Computed values

## OH-covered a-SiO2 with 4.1 OH nm⁻², reaction O-H* + SiH3(NEt2) → O-SiH3* + HNEt2 (first ligand exchange), lateral cell area of 1.45 nm²
rev-vdW-DF2//r²SCAN+rVV10 results
remark: r2SCAN+rVV10 missed its lab check on barriers; one patch of a glass that a learned potential made
activation barrier (from an intermediate): 0.37 eV
transition-state energy (relative to the separated reactants): -0.78 eV
reverse barrier (from the adsorbed products): 0.36 eV
overall barrier (largest rise from any state to a later one, desorption included): 0.51 eV

## a-Si3N4 slab terminated by NH2 (4.3 nm⁻²) and NH (4.3 nm⁻²), reaction WCl5 → WCl5* (in which the surface's Si-N bond parts), slab cell with a surface area of 1.16 nm²
HSE06-D3(BJ)//r²SCAN+rVV10 results
remark: r2SCAN+rVV10 missed its lab check on barriers; includes a surface proton's move; its edge-sharing tetrahedra may be unusually reactive; one patch of a glass that a learned potential made; the slab has a lower form
activation barrier (from the adsorbed state): 1.29 eV

## H-terminated Si(100)-(2×1), one H per surface dimer atom, reaction PCl3 → PCl2* + Cl* (opening one of the surface's Si-Si bonds), slab cell with a surface area of 1.18 nm²
rev-vdW-DF2//r²SCAN+rVV10 results
remark: r2SCAN+rVV10 missed its lab check on barriers
activation barrier (from the adsorbed state): 1.47 eV
transition-state energy (relative to the separated reactants): 1.15 eV

## fluorinated α-Al2O3(0001), with 15.3 bridging F per nm², etch step *AlF3 + *O + HF(g) + H2O(g) → *AlF3-F + *O-H + H2O(g) (HF splitting its H-F bond over AlF3 and O, with H2O as the proton's relay), 1.37 nm² slab model
r²SCAN+rVV10 results
remark: not checked against measurements; a lower path may exist; a surface atom is also pulled from its site
activation barrier (from the adsorbed state): 3.06 eV
transition-state energy (relative to the separated reactants): 2.30 eV
reverse barrier (from the adsorbed products): 2.96 eV

## H-precovered 4H-SiC(0001) surface with bilayer steps, bare only where the reaction needs open sites, reaction CH3* + H* → CH2* + H2(g) (elimination from an adsorbed fragment; the group's H leaves with the other site's H, and its C atom bonds to that site) at an atom of a step's edge and a top atom bonded to it (C-CH3 and Si-H), lateral cell area of 2.62 nm²
ωB97M-V//r²SCAN+rVV10 with a CCSD(T) cluster correction results
remark: not checked against measurements
activation barrier: 3.83 eV
reverse barrier (from the adsorbed products): 1.41 eV

## bare C54-phase TiSi2(001), reaction SiMe2(NMe2)2 → C6H17N2Si* + H* (by C-H scission; SiMe2(NMe2)2 = bis(dimethylamino)dimethylsilane), slab cell with a surface area of 1.57 nm²
optB88-vdW//r²SCAN+rVV10 results
remark: r2SCAN+rVV10 missed its lab check on barriers; the slab has a lower form
activation barrier (from the adsorbed state): 0.93 eV
transition-state energy (relative to the separated reactants): -0.38 eV

## otherwise H-covered Ge(001)-2×1, strained by +1.5% in its plane, reaction Cl* + H* → HCl(g) (recombinative desorption) at neighbouring atoms of two dimers in one row (Ge-Cl and Ge-H), 2.64 nm² cell
RPBE//r²SCAN+rVV10 results
remark: r2SCAN+rVV10 missed its lab check on barriers; no saddle was found
activation barrier: 1.66 eV

## H-terminated Si(001)-(2×1) with one subsurface Ge atom directly below the reaction site, reaction H(g) + H* → H2(g) (abstraction by a radical) at a surface Si atom, lateral cell area of 2.36 nm²
r²SCAN+rVV10 results
remark: this method missed its lab check on barriers; no saddle was found
activation barrier (from the start of the path): 0.00 eV

## clean (0001) facet of Ru, reaction C5HF6O2* + H2 → Hhfac + H* at a full inhibitor layer of hexafluoroacetylacetone (enol) (bound by Hhfac → C5HO2F6* + ½ H2; 2.5 per nm²), slab cell with a surface area of 1.57 nm²
r²SCAN+rVV10 results
remark: this method missed its lab check on layers' densities and losses; the adsorbed molecule has a nearly broken bond
activation barrier (from the adsorbed state): 0.44 eV

## amorphous HfO2 film surface with an areal OH density of 6.7/nm², reaction ethanedithiol → C2H5S2* + H* (by S-H scission; ethanedithiol = 1,2-ethanedithiol), slab cell with a surface area of 1.19 nm²
rev-vdW-DF2//r²SCAN+rVV10 results
remark: r2SCAN+rVV10 missed its lab check on barriers; one patch of a glass that a learned potential made
activation barrier (from the adsorbed state): 0.32 eV
transition-state energy (relative to the separated reactants): -0.76 eV

## bare anatase TiO2(001), etch step CF4(g) → CF3 (on 1 O and 1 Ti) + F (on 1 Ti) (CF4 breaking its C-F bond), 1.28 nm² cell
HSE06-D3(BJ)//r²SCAN+rVV10 results
remark: not checked against measurements; a higher saddle may lie on the way; the saddle covers only a later part of the step
activation barrier (from the adsorbed state): 1.82 eV
transition-state energy (relative to the separated reactants): 1.64 eV
overall barrier (largest rise from any state to a later one): 1.82 eV

## GaAs(110), with one OH on each top Ga and one H on each top As, etch step *Ga + *OH + HF(g) + H2O(g) → *Ga-F + H2O(g) + H2O(g) (HF turning OH into H2O, with H2O as the proton's relay), A = 1.35 nm² per surface cell
RPBE//r²SCAN+rVV10 results
remark: not checked against measurements; the surface is metastable, as it has a lower form
activation barrier (from the adsorbed state): 0.32 eV
transition-state energy (relative to the separated reactants): -0.35 eV
reverse barrier (from the adsorbed products): 0.44 eV